formula	space group	system	theory	result	lab value
antifluorite Sr2Si	-	-	SevenNet-l3i5 (machine-learned potential)	arithmetic mean of the Voigt and Reuss shear moduli 14.62 GPa; VRH-averaged elastic modulus E 37.60 GPa; c11 57.31 GPa; c12 15.18 GPa; c44 11.41 GPa; ν_H 0.285	-
Co3Fe	#221	on the lattice of Pt3Fe	DFT-PBEsol	c44 39.52 GPa; maximum local spin moment 2.901 Bohr magnetons; ν_H 0.170; longitudinal sound velocity v_l (polycrystalline) 3.240 km/s; polycrystalline shear wave velocity 2.044 km/s; Debye temperature from elastic constants 275.7 K	-
Cd8S7Se	#156	-	HSE06+D3(BJ)	calculated minimum direct band gap 1.877 eV	-
LaTiAl2O6	#121	at 1.5 GPa	PBE+U	mean atomic volume 10.3 Å3/atom	-
6H-ZnS	#186	-	GLLB-SC	CBM effective mass 0.20 m0	ZnS (phase not stated): electron mass = 0.28 m_e (300 K)
TiTaNbN3	#25	+1% uniaxial strain along [001]	DFT (LDA)	density of states N(E) averaged over approximately E_F ± 0.4 eV 0.431 states/eV per atom	-
GeSi2O6	#5	+2.4% biaxial strain in the (001) plane	SevenNet-l3i5 (machine-learned potential)	mean atomic volume 14.2 Å3/atom	-
MoSe2	-	atomically thin sheet	DFT-PBE	ionization potential 5.32 eV	-
CoRu2Ni	#187	-	DFT-PBE	formation energy 0.14 eV/atom	-
PtS2	#164	-	PBE+D3(BJ)	arithmetic mean of the Voigt and Reuss shear moduli 50.38 GPa; VRH-averaged elastic modulus E 119.4 GPa; c11 230.4 GPa; c12 64.73 GPa; c13 32.96 GPa; c33 42.27 GPa	-
HfFeCoNi	P4mm	-	DFT-PBEsol	calculated electronic band gap 0.00 eV	-
BaSrRu2O6	#123	-2% uniaxial strain along [110]	DFT-PBE	density of states N(E) averaged over approximately E_F ± 0.2 eV 0.464 states/eV per atom; spin polarization near the Fermi level -1.74 %; maximum local spin moment 0.998 Bohr magnetons; strain energy 3.669 meV per atom; uniaxial stress (tension positive) -4.492 GPa	-
TiPd2Mg	#123	-	DFT-PBEsol	calculated electronic band gap 0.00 eV	-
HfZrSn2O8	#47	-	DFT (LDA)	calculated minimum direct band gap 1.659 eV	-
Ti5AlI2	#139	-2% uniaxial strain along [001]	DFT (LDA)	mean atomic volume 20.5 Å3/atom	-
RuCoNi2Si8	#65	-	PET-OMat-S (machine-learned potential)	arithmetic mean of the Voigt and Reuss shear moduli 43.29 GPa; VRH-averaged elastic modulus E 119.1 GPa; ν_H 0.376; longitudinal sound velocity v_l (polycrystalline) 6.545 km/s; polycrystalline shear wave velocity 2.918 km/s; Debye temperature from elastic constants 410.0 K	-
InGa2AlAs4	Cm	-	SevenNet-0 (machine-learned potential)	mean atomic volume 25.2 Å3/atom	-
Mg3Hf2O7	#36	-	revPBE	CBM effective mass 0.43 m0	-
ZrTiN2O	#8	-	DFT-PBEsol	mean atomic volume 10.8 Å3/atom	-
Al4As2NSb	#6	-	DFT-PBE	density of states N(E) averaged over approximately E_F ± 0.2 eV 0.113 states/eV per atom	-
ZrSnTe	#129	-	PBE+D3(BJ)	c44 59.36 GPa	-
double perovskite Cs2CuBiCl6	Fm-3m	-	optB88-vdW	reciprocal of the direction-averaged inverse hole effective mass 0.472 m0	-
Ga2Al2SiO8	#12	-	r²SCAN+D3(BJ)	mean atomic volume 10.0 Å3/atom	-
Na2FeCdAs2	P-4m2	spins alternating (001) planes	DFT-PBE	density of states N(E) averaged over approximately E_F ± 0.4 eV 0.589 states/eV per atom; maximum local spin moment 3.035 Bohr magnetons	-